Task: estimate the HSE06@PBE result for the (010) facet of Zn3Hg2CdSe6 (space group No. 8) (19.0 Å slab).
Answer: conduction band minimum below the vacuum level 4.7 eV

Q: What does DFT (PBE) give for the (110) surface of In2Si2O7 (space group C2/m) (10.5 Å film)?
A: The conduction band minimum below the vacuum level is 5.2 eV.

Q: What does DFT (PBEsol) give for the (11-20) facet of ZnCdMg2O4 (space group No. 166) (7.7 Å slab)?
A: The conduction band minimum below the vacuum level is 4.2 eV.

Q: What does TPSS give for the (010) facet of CaLiN (space group No. 62) (5.4 Å slab)?
A: The conduction band minimum below the vacuum level is 2.5 eV.

Task: estimate the DFT (PBEsol) result for the (010) facet of Ge5S2Te3 (space group No. 8) (4.0 Å slab).
Answer: conduction band minimum below the vacuum level 3.7 eV

Q: What does PBEsol+D3(BJ) give for the (010) surface of LiInSe2 (space group Pna21) (17.1 Å film)?
A: The conduction band minimum below the vacuum level is 4.4 eV.

Task: estimate the HSEsol result for the (11-20) facet of Ga3As2Sb (space group No. 156) (8.2 Å slab).
Answer: conduction band minimum below the vacuum level 3.9 eV

Q: What does DFT (PBEsol) give for the (001) facet of Al4GeO8 (space group No. 12) (15.1 Å slab)?
A: The conduction band minimum below the vacuum level is 4.7 eV.

Experiment gives SiO2 (amorphous) an electron affinity of 0.9 eV (298 K).
Task: estimate the LAK result for the (0001) facet of alpha-quartz silica (9.1 Å slab).
Answer: conduction band minimum below the vacuum level 4.3 eV

Q: What does DFT (LDA) give for the (010) facet of thenardite (sodium sulfate) (12.2 Å slab)?
A: The conduction band minimum below the vacuum level is 2.5 eV.

Q: What does DFT (r2SCAN) give for the (100) facet of LaCuOSe (lanthanum copper oxyselenide) (space group No. 129) (8.0 Å slab)?
A: The conduction band minimum below the vacuum level is 1.9 eV.

Task: estimate the DFT (r2SCAN) result for the (010) facet of AlGa3N4 (space group No. 8) (6.3 Å slab).
Answer: conduction band minimum below the vacuum level 3.6 eV